Task: estimate the ωB97X-D3(BJ) result for the vapor-phase conversion of Hf(CH3)3I and Al(CH3)3 into Hf(CH3)4 and Al(CH3)2I by exchange of ligands.
Answer: Hf–I interatomic distance for the bond that reacts in the first reactant 2.70 Å, Mayer bond order in reactant 1 of the Hf–I bond involved in the reaction 1.05, Hirshfeld charge q_Hf in reactant 1 0.70 e, Al–C interatomic distance for the bond undergoing reaction in the second reactant 1.96 Å, second-reactant Mayer bond order for the Al–C bond that undergoes reaction 1.05 and Hirshfeld charge of the aluminum atom in the second reactant 0.59 e

Q: What does ωB97X-D3(BJ) give for the product complex of the gas-phase ligand exchange HfI4 + Zn(C2H5)2 → Hf(C2H5)I3 + Zn(C2H5)I (singlet)?
A: The Hf–I separation for the bond that undergoes scission in the reaction is 2.90 Å, the Hf-I Mayer bond order (bond broken by the reaction) is 0.65, the Zn–C separation for the bond that undergoes scission in the reaction is 4.64 Å, the Zn-C Mayer bond order (bond broken by the reaction) is 0.00, the separation of the hafnium and carbon atoms between which the reaction forms a bond is 2.17 Å and the bond order (Mayer) of the Hf–C bond formed on going from reactants to products is 1.10.